Computed values

r²SCAN+rVV10//rev-vdW-DF2 run on SiH2Cl2* → SiH2Cl* + Cl* on Co/Si-terminated CoSi(100) with 0.6 iPr-dad per nm², 1.56 nm² cell, iPr-dad: 1,4-diisopropyl-1,4-diazabutadiene (remark: the same calculation in rev-vdW-DF2 missed its lab check on clean surfaces' barriers; the energy of spin polarization is rev-vdW-DF2's; the barrier may be far too high, as the path may not begin at the reactant's lowest pose; the slab's lower magnetic state isn't used) finished: reverse activation barrier from the separately adsorbed products = 0.84 eV